crystal	space group	functional	remark	net magnetic moment [μB/atom]
CaSbSc	No. 139	r²SCAN+rVV10	the magnetic order is undecided	0.25
Ga4K2O7	No. 14	r²SCAN+rVV10	-	0.00
GeSiTe3	No. 1	r²SCAN+rVV10	-	0.00
Br6K4Mg	No. 167	r2SCAN meta-GGA	-	0.00
LiN2	No. 194	r²SCAN+rVV10	-	0.00
BiO4Pt2	No. 2	r2SCAN meta-GGA	the magnetic order is undecided	0.00
ordered Mg2Ge0.5Si0.5	No. 166	r2SCAN meta-GGA	-	0.00
C2HfNb2	No. 160	r2SCAN meta-GGA	-	0.00
Hf3O8Si	No. 215	r2SCAN meta-GGA	-	0.00
6-MnP4	P-1	r2SCAN meta-GGA	-	0.00
Cu16Ge7Mg8PtTe32	No. 121	r²SCAN+rVV10	-	0.00
Ta3Te2	No. 139	rev-vdW-DF2	-	0.00
Al2Co5Tc	No. 139	r2SCAN meta-GGA	-	1.01
BaBe8Cd15O24	No. 1	r²SCANh	-	0.00
Ca3Si8P14	P21/c	r2SCAN meta-GGA	-	0.00
GaTa3O9	C2/c	HSE06 hybrid DFT	-	0.00
double perovskite lanthanum magnesium titanate	-	r²SCAN+U	-	0.00
IrNi3Zr4	No. 25	DFT-LDA	-	0.00
BiLa3Se6	No. 36	r²SCAN+rVV10	-	0.00
La7Rh3	No. 186	r2SCAN meta-GGA	-	0.00
Hf2N3Y	No. 164	DFT (PBEsol)	-	0.00
Ca4Hf3O12Ti	No. 107	r²SCAN+rVV10	-	0.00
magnesium hafnate	No. 148	HSE06 hybrid DFT	-	0.00
Ga7GeSr2	No. 115	r²SCAN+rVV10	-	0.00